{"compound": "zinc-blende gallium monophosphide", "system": "Cr at the Ga position (Cr_Ga), charge 0, spin 3/2, about C3v symmetry, nucleus: Cr with 4 P at 2.36 to 2.38 Å, part of the defect and with the most spin", "method": "HSE", "remark": "transition-metal guests' couplings missed their lab check; the orbital term is left out, and may be large", "isotropic ⁵³Cr hyperfine coupling constant [MHz]": 13.3, "anisotropic hyperfine constant b of ⁵³Cr (A∥ = a + 2b) [MHz]": -4.41}
{"compound": "zinc-blende Si₀.₅Ge₀.₅", "system": "Cr at an interstitial site (Crᵢ), an ordered alloy, charge +1, spin 5/2, about Td symmetry, nucleus: Cr with 4 Si at 2.51 Å and 6 Ge at 2.81 to 2.82 Å, part of the defect and with the most spin", "method": "DD-PBE0 on HSE06 geometries", "remark": "transition-metal guests' couplings missed their lab check; the orbital term is left out, and may be large", "isotropic ⁵³Cr hyperfine coupling constant [MHz]": 15.9, "anisotropic hyperfine constant b of ⁵³Cr (A∥ = a + 2b) [MHz]": 0.00}
{"compound": "sinoite (disilicon dinitride oxide)", "system": "Cr at the Si position (Cr_Si), charge -1, spin 3/2, about C1 symmetry, nucleus: Cr with 1 O at 1.84 Å and 3 N at 1.91 to 1.92 Å, part of the defect and with the most spin", "method": "HSE", "remark": "transition-metal guests' couplings missed their lab check; the orbital term is left out, and may be large", "isotropic ⁵³Cr hyperfine coupling constant [MHz]": 24.3, "anisotropic hyperfine constant b of ⁵³Cr (A∥ = a + 2b) [MHz]": -3.55}
{"compound": "diamond-cubic Ge", "space_group": "Fd-3m", "system": "Cr on Ge's site, at the measured lattice, charge 0, spin 1, about Td symmetry, nucleus: Cr with 4 Ge at 2.47 to 2.48 Å, part of the defect and with the most spin", "method": "PBEsol on HSE06 geometries", "remark": "transition-metal guests' couplings missed their lab check; may be spin-contaminated; the orbital term is left out, and may be large", "isotropic ⁵³Cr hyperfine coupling constant [MHz]": 11.9, "anisotropic hyperfine constant b of ⁵³Cr (A∥ = a + 2b) [MHz]": 0.00}